* Gd2Fe15Co2 [R-3m]: PBE+U formation energy 0.01 eV/atom
* CsCl-type TaRu: optB88-vdW average DOS within approximately ±0.2 eV of the Fermi level 1.581 states/eV per atom, average Fermi velocity 3.418 10⁵ m/s
* Hf3P2S3 [P-62m], ε_biax = +1% in the (0001) plane, all other strains zero: MACE-MPA-0 (machine-learned potential) strain energy 3.348 meV atom⁻¹, ⟨σ∥⟩ (tension positive) 2.760 GPa
* Ti7NbC4 [R3m]: AM05 average DOS within approximately ±0.4 eV of the Fermi level 0.564 states/eV per atom
* In2Ga2AlSb5 [R3m], +0.75% biaxial strain in the (0001) plane: HSE03 computed band gap 0.00 eV
* ordered Hf0.5Ti0.5GeSi [C2], +1.2% (001) biaxial strain: PBEsol average DOS within approximately ±0.2 eV of the Fermi level 0.342 states/eV per atom, strain energy 3.952 meV atom⁻¹, ⟨σ∥⟩ (tension positive) 3.409 GPa
* ordered Ta0.5Nb0.5Ni3 [Pmm2], -1.5% (100) biaxial strain: PBE average DOS within approximately ±0.2 eV of the Fermi level 0.630 states/eV per atom, strain energy 7.454 meV atom⁻¹, ⟨σ∥⟩ (tension positive) -6.474 GPa
* Co6Sn4C [P6_3/mmc]: PBE cell parameter a 5.296 angstrom, unit-cell edge length c 13.16 angstrom
* SnPtS2Se2, 2D slab: LDA computed band gap 0.79 eV
* In3P2As [P3m1]: GFN1-xTB (tight binding) Hill-averaged shear modulus GH 20.83 GPa, VRH Young's modulus 56.22 GPa, single-crystal elastic constant C11 94.46 GPa, single-crystal elastic constant C12 48.62 GPa, single-crystal elastic constant C13 43.34 GPa, single-crystal elastic constant C33 101.6 GPa
* Sr2SnTiO6 [Fm-3m], +2.4% [110] uniaxial strain: PBEsol theoretical density 5.708 g/cm^3, average nearest-neighbor distance 2.126 angstrom, shortest Ti nearest-neighbour distance 1.934 angstrom, first-shell Ti bond distance (max.) 1.961 angstrom, average lateral strain -0.594 %
* ordered In0.5Al0.5As0.5Sb0.5 [Pmm2], -0.75% (100) biaxial strain: HSE06 computed band gap 0.82 eV